Computed values

short-circuited HfN(111)/wz-ZnO(0001)/HfN(111) heterostructure with each electrode terminated by its N plane, abrupt monodomain MFM stack, film of 8 cation layers, rs-HfN strained to its lattice, layers numbered from tail to head of P by r2SCAN+rVV10 (remark: not checked against measurements; an electrode reconstructed) → out-of-plane polar displacement of cations relative to anions in cation layer 1 0.74 Å, out-of-plane polar displacement of cations relative to anions in cation layer 2 0.69 Å, out-of-plane polar displacement of cations relative to anions in cation layer 3 0.66 Å, out-of-plane polar displacement of cations relative to anions in cation layer 4 0.64 Å, out-of-plane polar displacement of cations relative to anions in cation layer 5 0.64 Å, out-of-plane polar displacement of cations relative to anions in cation layer 6 0.64 Å
θ-Al$_2$O$_3$, pair made of a Si substitutional on Al and a missing O atom (SiAl–VO), charge -1, at a 3-fold site of O, C1 symmetry, atom: the defect's Si, with 3 O and 1 Al as neighbours by PBEsol at r2SCAN's lattice → Einstein frequency along the stiffest axis (all other atoms fixed) 496 1/cm
OH-covered amorphous HfO$_2$ (6.7 nm⁻²) whose OH was then replaced by Br at 0.8 nm⁻², recoil ejection of HfBr from the surface, recoil group: whole HfBr, direction: outward normal, Hf-O bonds to surface: 6, depth of group's Hf below highest atom: 2.37 Å, cell: 1.19 nm², temperature: 0 K by r2SCAN (remark: not checked against measurements; a learned potential made the glass) → energy to remove a neutral HfBr fragment to infinity without any relaxation 20.94 eV
near-interfacial V_O in an amorphous La$_2$O$_3$/SiO$_2$ bilayer, both layers amorphous, d = 5.8 Å from interface 2 into a-La$_2$O$_3$, local coordination 3 × La by TASK (remark: one site in one model; a lower structure may be missing; the same calculation in HSE06 missed its lab check) → effective U for charge state +1 0.49 eV
MgZn$_3$Se$_4$ in P-43m, No. 215, P substitutional on Zn (PZn), alloy with an ordered atomic arrangement by r2SCAN → local magnetic moment on the P atom in charge state 0, within its PAW sphere 0.32 μ_B
an extra Co atom in amorphous Nb2O5, mean over cells' lowest sites by DD-PBE0 on r2SCAN geometries (remark: not checked against measurements; a learned potential made the glass; charge or spin leaves the guest in some cells; an electronic state is unsure) → (+2/0) level relative to the valence band maximum 4.04 eV
reaction Co(CH3CH(CH3)NCHCNCH(CH3)CH3)* → Co* + CH3CH(CH3)NCHCNCH(CH3)CH3* on Co/Si-terminated CoSi(100) precovered with 12.8 Si per nm², A = 1.56 nm² by harmonic transition-state theory on r2SCAN+rVV10//rev-vdW-DF2 (remark: the same calculation in rev-vdW-DF2 missed its lab check on clean surfaces' barriers; the surface itself rearranges; the path may rise further; only an estimate, as no saddle converged; the slab's lower magnetic state isn't used) → log10(k$_f$/s⁻¹) at 200 °C 0.4, log10(k$_f$/s⁻¹) at 300 °C 2.4, log10(k$_f$/s⁻¹) at 400 °C 3.8
Nb(110) slab, initially bare, with O surface coverage of 13.0 atoms per square nanometre, cell area 0.92 nm² by r2SCAN+rVV10 → number of back bonds broken in the simulation cell 0
bare Al(111), ordered monolayer of the phosphonic acid C8H19O3P (R-PO(OH)2 → RPO3H* + ½ H2, R = octyl), 4.15 molecules per nm², 2 per cell by rev-vdW-DF2 (remark: this kind of calculation missed its lab check; such tilts were far too large) → mean θ$_{tilt}$ (tail axis to surface normal) 41.5 °
low quartz (SiO$_2$), pair made of a Mg substitutional on Si and a Cu interstitial defect ($\mathrm{Mg_{Si}}$–$\mathrm{Cu_{i}}$), charge +2, spin 3/2, about C1 symmetry, nucleus: O with 1 Si at 1.68 Å and 1 Mg at 1.93 Å, 3.18 Å from the atom with the most spin by DD-PBE0 on HSE06 geometries → ¹⁷O Fermi contact term -18.8 MHz, axial component of the ¹⁷O hyperfine tensor, (A∥ − A$_{iso}$)/2 -45.3 MHz, C$_Q$(¹⁷O) -15.6 MHz, spin-up minus spin-down electron count in the atom's Voronoi cell 0.914 electrons
the reaction Al(CH3)3* → Al(CH3)2* + CH3* on Al-terminated Al3Ti(110) precovered with 10.0 Cl per nm², 1.4 nm² cell by r2SCAN+rVV10//rev-vdW-DF2 (remark: this method puts whole depositions too far uphill; the surface itself rearranges; the layer rearranges into a lower form than its reference; an adsorbed state may be short-lived; the layer has a lower arrangement that the search missed; may include a further rebuilding of the surface) → energy of reaction with all species adsorbed separately 0.21 eV
tetragonal SrTiO3 in I4/mcm, Ni on Ti's site, net spin 0 μB at charge 0 and 1 μB at charge -1 by r2SCAN + one-dimensional multiphonon theory with HSE06 coupling (remark: one charge is never the lowest (negative U); depends on the cell's size; may include a distortion of the host itself; from an extrapolated curve; other routes probably dominate; such values missed their lab check badly, and real capture can be far faster) → σ$_n$ (direct multiphonon, 300 K, q = 0) 8.7e-19 cm²